First-principles data

| formula | space group | functional | E_f [eV/atom] |
|---|---|---|---|
| V3ZnCu | I4mm, #107 | MS-B86bl | -0.01 |
| ordered Ba0.5Sr0.5Zn0.5Cd1.5AlSi | P1, #1 | HSE06 | -0.27 |
| MgHf2Pt2 | Immm, #71 | r2SCAN | -0.86 |
| AuAgZnIn | F-43m, #216 | HSE06 | -0.11 |